* Ce2Pd4CuGa3 [P-4m2]: PBEsol+SOC density of states within about 0.2 eV of the Fermi level 1.686 states/eV per atom, largest spin moment on one atom 0.504 μB, largest orbital moment on one atom, in size 0.461 μB
* CeSF [P4/nmm], +1.5% biaxial strain in the (001) plane: PBEsol (remark: doubtful) density of states within about 0.2 eV of the Fermi level 2.498 states/eV per atom
* Pt2Si3 [P6_3/mmc], at 12 GPa: M06-SX density of states within about 0.2 eV of the Fermi level 0.180 states/eV per atom
* GaSb [Cmcm]: LDA density of states within about 0.2 eV of the Fermi level 0.356 states/eV per atom, mean Fermi velocity 10.76 10⁵ m/s